[MACE-MPA-0+D3(BJ) (machine-learned potential)] In3AlPSb3 in Pmm2, neutral antisite Sb on the In sublattice (SbIn) (site 3 of 3), 32-atom supercell, elemental reference states: formation energy E_f = 1.08 eV
[DFT (PBEsol)] MgTa2S4 in Imm2, P replacing S (PS) (4-fold site), on 1 of 20 sublattice sites: ΔE_sub = 1.53 eV
[DFT (PBEsol)] BeZn2SeTe2 in P3m1: elastic tensor component C13 = 32.09 GPa, elastic tensor component C33 = 115.3 GPa, elastic tensor component C44 = 25.51 GPa, ν (Hill average) = 0.281, vL (polycrystal) = 4.213 km s⁻¹, transverse acoustic velocity vT in polycrystalline form = 2.326 km s⁻¹
[r2SCAN+rVV10] W2O3I4 in P-1, Se replacing I (SeI) (site 3 of 3), on 1 of 16 sublattice sites (remark: doubtful: the cells may differ in a second way, such as a distortion that only some of them made, so their differences needn't come from the stated change): c-axis lattice parameter = 8.725 Å
[DFT (LDA)] double perovskite strontium yttrium tantalate(010) surface, 11.7 Å thick layer (remark: doubtful: it includes the strain energy of another functional's geometry): specific surface energy = 1.49 J/m²
[vdW-DF3-opt1] NbWS2Se2 in Cm, neutral Cu interstitial, 24-atom cell: density of states within about 0.4 eV of the Fermi energy = 0.382 states/eV per atom
[r2SCAN+D3(BJ)] Hf2ZrS4Se2 in P1, Sb replacing Zr (SbZr), on 1 of 4 sublattice sites: lattice parameter a = 3.689 Å, lattice parameter b = 6.005 Å, c-axis lattice parameter = 9.774 Å, mean distance between the dopant and its 6 nearest neighbours = 2.638 Å, per-atom volume change ΔV/V0 = 0.664 %
[hybrid DFT (HSE06)] La3Ag2Al4, (001)-cut slab, about 8 Å thick, orientation given in the ordered crystal's axes, with indium in place of the outermost aluminum: density of states within about 0.2 eV of the Fermi energy = 0.410 states/eV per atom
[PBEsol+U] Na2MnNiO4 in P2/m, neutral antisite Mn on the Ni sublattice (MnNi), 32-atom supercell: total spin magnetic moment of the cell = 23 Bohr magnetons, maximum local spin moment = 3.463 Bohr magnetons
[DFT (PBEsol)] Hf2TiN(010) surface in Immm, 8.1 Å thick layer: specific surface energy = 2.07 J/m²
[DFT (PBEsol)] Sc3AsTe2(010) surface in C2/c, 12.0 Å thick layer: work function = 3.55 eV
[vdW-DF2] Te2Se in R3m, P replacing Se (PSe), on 1 of 16 sublattice sites (remark: doubtful: it includes the strain energy of another functional's geometry): ΔE_sub = 1.31 eV
[DFT (PBEsol)] La4AsTe3 in R-3m: elastic tensor component C33 = 82.95 GPa, elastic tensor component C44 = 54.11 GPa, ν (Hill average) = 0.296, vL (polycrystal) = 3.951 km s⁻¹, transverse acoustic velocity vT in polycrystalline form = 2.127 km s⁻¹, Debye temperature from elastic constants = 223.7 K
[DFT (r2SCAN)] V2Al2B in Amm2: calculated bandgap energy = 0.00 eV
[DFT (PBEsol)] L12 TiCo3 in Pm-3m (remark: doubtful): density of states within about 0.4 eV of the Fermi energy = 1.245 states/eV per atom, spin polarization around the Fermi energy = -42.69 %, maximum local spin moment = 0.945 Bohr magnetons
[hybrid DFT (HSE06)] LuSeO3F in P21/m: lattice parameter a = 4.329 Å, lattice parameter b = 6.915 Å, c-axis lattice parameter = 6.500 Å, density ρ = 5.499 g/cc, mean nearest-neighbour distance = 1.842 Å, angle between the a and c axes of the conventional cell = 95.00 °